{"compound": "WOI3", "space_group": "C2/m", "system": "on the lattice of WOBr3", "method": "r2SCAN+rVV10", "average nearest-neighbor distance [Å]": 2.343, "mean radius of the first coordination shell around the iodine site [Å]": 2.680}
{"compound": "Al5NAs2Sb2", "space_group": "R3m, No. 160", "system": "in the Ga5NAs2Sb2 lattice", "method": "r²SCAN", "average nearest-neighbor distance [Å]": 2.345, "mean radius of the first coordination shell around the aluminum site [Å]": 2.452}
{"compound": "Sn4Cd3PbSe2Te6", "space_group": "Pm, No. 6", "system": "in the Sn4PbGe3Se2Te6 lattice", "method": "PBEsol", "average nearest-neighbor distance [Å]": 2.998, "⟨d⟩ from the Cd site to its 6 NNs [Å]": 2.996}
{"compound": "HfRh5", "space_group": "Cmmm", "system": "on the lattice of TiRh5", "method": "r²SCAN", "average nearest-neighbor distance [Å]": 2.668, "⟨d⟩ from the Hf site to its 12 NNs [Å]": 2.716}